AlH(CH3)2Cl* + Rh(CO)2* → Rh(CH3)(CO)2* + AlH(CH3)Cl* on RhAl(110) (Al/Rh termination) by r2SCAN+rVV10//rev-vdW-DF2 (remark: the same calculation in rev-vdW-DF2 missed its lab check; a bond is so stretched that an adsorbate may be little more than its pieces; the barrier may be far too high, as the path may not begin at the reactant's lowest pose) -> barrier height from the separately adsorbed reactants 1.30 eV
the reaction Ru(C2H5)Cp(CO)2* + H* → RuCp(CO)2* + C2H6* on Ru(0001) precovered with 7.5 H per nm², 1.59 nm² cell by RPBE//rev-vdW-DF2 (remark: the path may rise further; only an estimate, as no saddle converged) -> barrier height from the separately adsorbed reactants 1.05 eV